Calculations on the reaction Si2H6(g) → SiH3* + SiH3* (dissociative adsorption) at two top atoms that face each other across a trough (bare Si and bare Si) on H-covered Si(110) surface, apart from the reacting sites (1.25 nm² surface cell) with RPBE//r2SCAN+rVV10 (remark: not checked against measurements) yield a reactant adsorption energy (negative if bound) of 0.20 eV and a reaction energy from separated reactants to product of -1.58 eV.
With rev-vdW-DF2//r2SCAN+rVV10, we obtain for the reaction O-SiHCl2* + H2O → O-SiHCl(OH)* + HCl (co-reactant's ligand exchange; following O-H* + SiHCl3 → O-SiHCl2* + HCl; the grafted Si is bonded to one O of the surface) on hydroxylated α-Al$_2$O$_3$ (0001) with a bridging OH density of 15.3 nm⁻² (1.37 nm² supercell) (remark: not checked against measurements) an E$_{ads}$ before reaction (negative = bound) of -0.65 eV, an energy of reaction ΔE$_r$ (reactants and products both separated) of -0.10 eV, a reaction energy from separated reactants to separated products at the most favorable site found of -0.25 eV, a reaction energy ΔE from non-interacting reactants to adsorbed products, desorption not included of -0.32 eV and a volatile by-product desorption energy of 0.22 eV.
Calculations on the reaction O-Sn(NMe2)3* + H2S → O-Sn(NMe2)2(SH)* + HNMe2 (co-reactant's ligand exchange; following O-H* + Sn(NMe2)4 → O-Sn(NMe2)3* + HNMe2; the grafted Sn is bonded to one O of the surface) on α-cristobalite SiO2(101) with 4.9 single silanols per nm² (1.63 nm² cell) with HSE06-D3(BJ)//r2SCAN+rVV10 with a ωB97M-V cluster correction (remark: not checked against measurements) yield an E$_{ads}$ before reaction (negative = bound) of -0.54 eV, an energy of reaction ΔE$_r$ (reactants and products both separated) of -0.65 eV, a reaction energy ΔE from non-interacting reactants to adsorbed products, desorption not included of -0.65 eV and a volatile by-product desorption energy of 0.00 eV.
With RPBE//r2SCAN+rVV10, we obtain for the reaction N-W(NtBu)2(NMe2)* + N2H4 → N-W(NtBu)2(NHNH2)* + HNMe2 (co-reactant's ligand exchange; following N-H* + W(NtBu)2(NMe2)2 → N-W(NtBu)2(NMe2)* + HNMe2; the grafted W is bonded to one NH of the surface) on β-Si$_3$N$_4$(0001) surface with 6.0 NH$_2$/nm² and 6.0 NH/nm² (1.50 nm² supercell) (remark: not checked against measurements) an E$_{ads}$ before reaction (negative = bound) of 0.02 eV, an energy of reaction ΔE$_r$ (reactants and products both separated) of -0.14 eV, a reaction energy from separated reactants to separated products at the most favorable site found of -0.23 eV, a reaction energy ΔE from non-interacting reactants to adsorbed products, desorption not included of 0.77 eV and a volatile by-product desorption energy of -0.92 eV.
With HSE06-D3(BJ)//r2SCAN+rVV10 with a ωB97M-V cluster correction, we obtain for the etch step (*Ge)2(*GeH)Ge(OH) + HCl(g) → (*Ge)(*GeH)GeCl(OH) + *GeH (HCl breaking the Ge-Ge back bond) on Ge(100)-(2×1), with one OH and one H on each dimer, and every OH on the same side of the row (at the Ge that starts bonded to O at 1.80, Ge at 2.44, Ge at 2.45 and Ge at 2.52 Å, whose 2.45 Å bond breaks, 1.28 nm² cell) (remark: not checked against measurements; a proton is already shared or passed in the adsorbed state) an E$_{ads}$ of the reactant (negative if bound) of -0.68 eV.
Calculations on the etch step (*Ge)(*Si)GeF2 + HF(g) → (*Ge)GeF3 + *SiH (HF breaking the Ge-Si back bond; once the site has reacted with 1 HF) on H/Si$_{0.5}$Ge$_{0.5}$(100)-(2×1) at a coverage of one H on each dimer atom (reactive Ge, pre-reaction bond lengths F 1.75, F 1.77, Si 2.39, Ge 2.43 Å, 2.39 Å bond broken, 1.22 nm² supercell) with rev-vdW-DF2//r2SCAN+rVV10 (remark: not checked against measurements; one random arrangement of the alloy) yield an E$_{ads}$ of the reactant (negative if bound) of -0.39 eV and a product energy relative to the separated reactants of -0.21 eV.
With RPBE//r2SCAN+rVV10, we obtain for the reaction H2S(g) → SH* + H* (dissociative adsorption; SH goes to the Ga atom and H to the As atom) at two bonded surface atoms (bare Ga and bare As) on clean GaAs (111)A substrate with the (2×2) surface structure (1.66 nm² surface cell) (remark: not checked against measurements) a reactant adsorption energy (negative if bound) of -0.01 eV and a reaction energy from separated reactants to product of -0.14 eV.
With r2SCAN+rVV10, we obtain for the ligand transfer F* + SiBr4 → Br* + SiFBr3, which hands Br to a top Zr atom (originally bonded to 5 F and 3 O) on fluorinated monoclinic ZrO2(-111), with 18.0 F per nm² (1.33 nm² cell) (remark: not checked against measurements; the starting site has a lower form; the surface is metastable, as it has a lower form) a reactant adsorption energy before reaction (negative means binding) of -0.51 eV, a final-state energy before desorption, relative to the separated reactants of -0.19 eV and a reaction energy from the separated reactants to the separated products, in the surface's lowest form found of -0.13 eV.
With RPBE//r2SCAN+rVV10, we obtain for the ligand transfer F* + SnCl4 → Cl* + SnFCl3, which hands Cl to a top Al atom (originally bonded to 6 F) on α-AlF3(01-12) at its sixfold site (1.92 nm² cell) (remark: not checked against measurements) a reactant adsorption energy before reaction (negative means binding) of 0.19 eV, a reaction energy at infinite separation of both reactants and products of 0.72 eV, a final-state energy before desorption, relative to the separated reactants of 0.05 eV and a ΔE$_{des}$ of the gaseous product of 0.66 eV.
With rev-vdW-DF2//r2SCAN+rVV10, we obtain for the ligand transfer O* + Htfac → O-H* + tfac* (tfac = trifluoroacetylacetonate), which hands tfac to a top Hf atom (originally bonded to 5 O) on clean a-HfO$_2$ (1.19 nm² surface cell) (remark: not checked against measurements; one patch of a glass that a learned potential made) a reactant adsorption energy before reaction (negative means binding) of -1.47 eV and a reaction energy relative to the separated reactants of -2.75 eV.
With HSE06-D3(BJ)//r2SCAN+rVV10, we obtain for the etch step CH2F2(g) → CH2F (on 1 As) + F (on 1 In) (CH2F2 breaking its C-F bond) on bare InAs(110) (1.57 nm² cell) (remark: not checked against measurements) an E$_{ads}$ of the reactant (negative if bound) of -0.33 eV and a product energy relative to the separated reactants of -0.65 eV.
Calculations on the reaction CCTBA → CO* + C11H10Co2O5* (dissociative adsorption) on bare TiN film surface, (100) orientation (1.16 nm² surface cell) with rev-vdW-DF2//r2SCAN+rVV10 (remark: not checked against measurements; a bond of the adsorbed molecule has already changed) yield a reactant adsorption energy (negative if bound) of -2.13 eV.
With rev-vdW-DF2//r2SCAN+rVV10, we obtain for the reaction NH3(g) + CH3* → NH2* + CH4(g) (exchange with a surface group; the molecule's H atom bonds to the surface group's C atom, and the rest of the molecule stays on the surface) at a surface Ga atom on GaN (0001) (otherwise H-covered, in-plane strain: −1.5%) (fractional H surface coverage 0.75, Ga-H at a neighbouring site, slab supercell with 1.02 nm² surface area per side) (remark: not checked against measurements) a reactant adsorption energy (negative if bound) of -1.74 eV, an E$_{rxn}$ (separated products vs. separated reactants) of -0.77 eV and a product-complex energy relative to the separated reactants (products adsorbed, not yet desorbed) of -0.52 eV.